First-principles data

* tetragonal NaCuTe (space group P4/nmm), (001)-oriented surface: r2SCAN specific surface energy 0.2 J/m^2
* cubic YPd$_{3}$B (space group Pm$\bar{3}$m), (100)-oriented surface: r2SCAN (remark: perhaps lowered by a distortion) specific surface energy 1.3 J/m^2
* tetragonal NbRhIr$_{2}$ (space group P4/mmm), (111)-oriented surface: r2SCAN specific surface energy 2.7 J/m^2
* L10 VIr, (110)-oriented surface: r2SCAN specific surface energy 3.1 J/m^2
* orthorhombic MgRuSi (space group Pnma), (001)-oriented surface: r2SCAN specific surface energy 1.6 J/m^2
* trigonal ZrIr$_{2}$Sn$_{2}$Sb (space group P3m1), (0001)-oriented surface: r2SCAN specific surface energy 0.7 J/m^2
* B2 YAu, (111)-oriented surface: r2SCAN specific surface energy 1.2 J/m^2
* monoclinic Ca$_{2}$TiO$_{4}$ (space group P2$_{1}$/c), (101)-oriented surface: r2SCAN specific surface energy 0.9 J/m^2
* monoclinic CuGe$_{2}$P$_{3}$ (space group Cc), (100)-oriented surface: r2SCAN (remark: may be polar) specific surface energy 1.0 J/m^2
* trigonal NiCuZn$_{3}$Sb$_{3}$ (space group P3m1), (0001)-oriented surface, no spin: r2SCAN specific surface energy 0.6 J/m^2
* cubic HfZn (space group Pm$\bar{3}$m), (111)-oriented surface: r2SCAN specific surface energy 2.1 J/m^2
* YB2C2 (space group P4/mbm), (101) surface: r2SCAN specific surface energy 1.9 J/m^2